Calculated properties

Cu(111) (clean surface), reaction [C6H6N]* + Ru(EtCp)2 → EtCp* + [C6H6N]Ru(EtCp) (Ru(EtCp)2 = bis(ethylcyclopentadienyl)ruthenium) at a full inhibitor layer of aniline (bound by aniline → C6H6N* + ½ H2; 5.4 per nm²), in-plane cell area 1.48 nm², pressure of the gas 10 Pa by transition-state theory on r2SCAN+rVV10 (remark: not checked against measurements; a surface atom is drawn up, over an unknown barrier; from a constrained structure, not a true saddle; with estimated vibrations) => Arrhenius activation energy of the reaction from the adsorbed state (250 °C) 3.20 eV, log10 of the prefactor of the reaction from the adsorbed state in s⁻¹ (250 °C) 13.9, log10 of the rate constant of the reaction from the adsorbed state in s⁻¹ (250 °C) -16.9, log10 of the reaction probability per collision (250 °C) -31.7
amorphous Si3N4 with 4.3 NH2 and 4.3 NH per nm², reaction N-H* + MoCl5 → N-MoCl4* + HCl at a full inhibitor layer of 2,2,6,6-tetramethyl-3,5-heptanedione (enol) (bound by Hthd + NH2* → C11H19O2* + NH3; 1.7 per nm²), less one molecule per cell,, 1.16 nm² cell, gas at 10 Pa by transition-state theory on r2SCAN+rVV10 (remark: not checked against measurements; an unconfirmed saddle; its edge-sharing tetrahedra may be unusually reactive; one patch of a glass that a learned potential made; the adsorbed precursor is ionized, so this holds only at about one per cell; the reference layer relaxed to a lower form; the slab has a lower form; with estimated vibrations) => Arrhenius activation energy of the reaction from the adsorbed state (400 °C) 0.05 eV, log10 of the prefactor of the reaction from the adsorbed state in s⁻¹ (400 °C) 10.6, log10 of the rate constant of the reaction from the adsorbed state in s⁻¹ (400 °C) 10.2
a-SiO$_{2}$ with a surface OH coverage of 4.1 per nm², reaction O-H* + Mo(PhEt)2 → O-Mo(PhEt)(PhEt·H)* (Mo(PhEt)2 = bis(ethylbenzene)molybdenum) at a full inhibitor layer of bis(dimethylamino)dimethylsilane (bound by SiMe2(NMe2)2 + H* → SiC4H12N* + C2H7N; 2.1 per nm²), less one molecule per cell,, in-plane cell area 1.45 nm², pressure of the gas 10 Pa by transition-state theory on HSE06-D3(BJ)//r2SCAN+rVV10 (remark: not checked against measurements; a lower path may exist; a spectator ligand has slipped on or left its metal; an unconfirmed saddle; one patch of a glass that a learned potential made; the reference layer relaxed to a lower form; the slab has a lower form; with estimated vibrations) => Arrhenius activation energy of the reaction from the adsorbed state (250 °C) 2.78 eV, log10 of the rate constant of the reaction from the adsorbed state in s⁻¹ (250 °C) -14.0, log10 of the reverse rate constant in s⁻¹ (250 °C) -3.1, log10 of the reaction probability per collision (250 °C) -23.6
pristine (100) surface of TiN, reaction Ru(tmm)(CO)3 → Ru(tmm)(CO)2* + CO* (Ru(tmm)(CO)3 = tricarbonyl(trimethylenemethane)ruthenium) at a full inhibitor layer of pivalic acid (bound by tBuCOOH → C5H9O2* + ½ H2; 3.9 per nm²), less one molecule per cell,, in-plane cell area 1.78 nm², pressure of the gas 10 Pa by transition-state theory on rev-vdW-DF2//r2SCAN+rVV10 (remark: not checked against measurements; from a constrained structure, not a true saddle; with estimated vibrations) => Arrhenius activation energy of the reaction from the adsorbed state (250 °C) 2.59 eV, log10 of the rate constant of the reaction from the adsorbed state in s⁻¹ (250 °C) -13.6, log10 of the reverse rate constant in s⁻¹ (250 °C) 9.4, log10 of the forward rate per site in s⁻¹, ignoring the reverse reaction (250 °C) -25.0
a-TiO$_{2}$ with a surface OH coverage of 4.1 per nm², reaction O-H* + Ti(NMe2)4 → O-Ti(NMe2)3* + HNMe2 (Ti(NMe2)4 = tetrakis(dimethylamido)titanium) at a full inhibitor layer of aniline (bound by aniline + OH* → C6H6N* + H2O; 2.7 per nm²), in-plane cell area 1.46 nm², pressure of the gas 10 Pa by transition-state theory on optB88-vdW//r2SCAN+rVV10 (remark: not checked against measurements; one patch of a glass that a learned potential made; the top may be a constrained point on the way into the layer; with estimated vibrations) => Arrhenius activation energy of the reaction from the adsorbed state (250 °C) 0.61 eV, log10 of the rate constant of the reaction from the adsorbed state in s⁻¹ (250 °C) 2.2, log10 of the reaction probability per collision (250 °C) -3.0
Ru(0001) (clean surface), reaction [C5H7O2]* + MoCl5 → Cl* + [C5H7O2]MoCl4* at a full inhibitor layer of acetylacetone (enol) (bound by Hacac → C5H7O2* + ½ H2; 2.5 per nm²), in-plane cell area 1.57 nm², pressure of the gas 10 Pa by transition-state theory on r2SCAN+rVV10 (remark: not checked against measurements; from a constrained structure, not a true saddle; the adsorbed precursor is ionized, so this holds only at about one per cell; the top may be a constrained point on the way into the layer; with estimated vibrations) => Arrhenius activation energy of the reaction from the adsorbed state (400 °C) 0.50 eV, log10 of the prefactor of the reaction from the adsorbed state in s⁻¹ (400 °C) 12.2, log10 of the rate constant of the reaction from the adsorbed state in s⁻¹ (400 °C) 8.4, log10 of the forward rate per site in s⁻¹, ignoring the reverse reaction (400 °C) 4.1
amorphous Al2O3 with 7.2 OH per nm², reaction OH* + Hthd → thd* + H2O (Hthd = 2,2,6,6-tetramethyl-3,5-heptanedione (enol)), 2.22 nm² cell, gas at 10 Pa by transition-state theory on rev-vdW-DF2//r2SCAN+rVV10 (remark: this method missed its lab check on sticking probabilities; one patch of a glass that a learned potential made; the slab has a lower form) => Arrhenius activation energy of the reaction from the adsorbed state (250 °C) 0.52 eV, log10 of the rate constant of the reaction from the adsorbed state in s⁻¹ (250 °C) 7.1, log10 of the reverse rate constant in s⁻¹ (250 °C) 9.8, log10 of the reaction probability per collision (250 °C) -0.8
model of the native oxide film on cobalt, wurtzite CoO(0001) with bridging OH at a surface density of 5.7 nm⁻², reaction [C2H3O2]* + Hf(NMe2)4 → NMe2* + [C2H3O2]Hf(NMe2)3* (Hf(NMe2)4 = tetrakis(dimethylamido)hafnium) at a full inhibitor layer of acetic acid (bound by AcOH + OH* → C2H3O2* + H2O; 5.7 per nm²), in-plane cell area 1.40 nm², pressure of the gas 10 Pa by transition-state theory on HSE06-D3(BJ)//r2SCAN+rVV10 (remark: not checked against measurements; an unconfirmed saddle; with estimated vibrations) => Arrhenius activation energy of the reaction from the adsorbed state (250 °C) 1.79 eV, log10 of the rate constant of the reaction from the adsorbed state in s⁻¹ (250 °C) -7.3, log10 of the reverse rate constant in s⁻¹ (250 °C) 4.6, log10 of the forward rate per site in s⁻¹, ignoring the reverse reaction (250 °C) -18.3